Calculated properties

Compound; Space group; Case; Functional; Remark; Result
monoclinic C5Ge3; Cm; -; TPSS; -; heat of formation 0.7 eV/atom
rhombohedral LaSe5Y4; R-3m; -; PBEsol; -; "DOS near EF (about ±0.2 eV) 0.513 states/eV per atom; Hill shear modulus 35.64 GPa; Hill-averaged Young's modulus 93.76 GPa; elastic modulus C11 131.5 GPa; elastic modulus C12 47.13 GPa; elastic modulus C13 74.73 GPa"
B2 HfRu; Pm-3m; -; r2SCAN; -; "DOS near EF (about ±0.2 eV) 0.182 states/eV per atom; average Fermi velocity 7.856 10⁵ m/s"
rhombohedral Co2Sn4Zn (10-11); R-3m; 7.2 Å thin film; HISS; doubtful; WF 4.7 eV